Simulation summary

MgZn7Se8 (F-43m), Mn on Zn's site, an ordered alloy, on the 4b site with 4 Se neighbours at a mean 2.47 Å
functional: DD-RSH-CAM
remark: this method missed its lab check
only stable charge: 0.00 e